First-principles data

Q: What does DFT-r2SCAN give for the (105) facet of Be2CoFe (I4/mmm)?
A: The electron work function is 4.15 eV.

Task: estimate the DFT-r2SCAN result for Ti6CuHgC3Bi (R3m).
Answer: volume 14.5 Å³/atom

Q: What does r2SCAN+rVV10 give for Cu6La2Ca3 (R-3m)?
A: The shear modulus μ is 12 GPa and the Young's modulus is 33 GPa.

Q: What does a learned potential, on a structure that the potential relaxed and DFT didn't give for Zr2MgCuN4 (P6_3/mmc)?
A: The volume of the MLFF-optimized structure without DFT optimization is 12.47 Å³/atom, the MLIP formation energy (MLIP-relaxed structure, no DFT relaxation) is -1.002 eV atom⁻¹ and the energy relative to competing phases from a machine-learning potential, on a geometry optimized with the potential but not with DFT is 272 meV per atom.

Q: What does DFT-r2SCAN give for ScSr2AsO6 (Fm-3m)?
A: The B0 is 172 GPa.

Task: estimate the DFT-r2SCAN result for BaO (Cmcm).
Answer: density ρ 5.75 g/cc, energy above the lowest-energy combination of other phases 113 meV per atom and cohesive energy 5.09 eV atom⁻¹
In the lab, BaO (Fm-3m) shows a cohesive energy of 235 kcal/mol (six-coordinate structure). In the lab, BaO (cubic, Fm-3m) shows a density of 5.992 g/cm³ (single crystal, 298 K).

Task: estimate the DFT-r2SCAN result for Mo6Zn7Ca5O30 (P1).
Answer: magnetic moment 0.00 Bohr magnetons per atom

Task: estimate the G0W0 from r2SCAN result for PdMgBr6 (P-31c) (start: r²SCAN).
Answer: smallest direct energy gap from single-shot GW with r²SCAN orbitals and eigenvalues 2.65 eV and lowest direct bandgap relative to the fundamental bandgap (one-shot GW from r2SCAN) 0.05 eV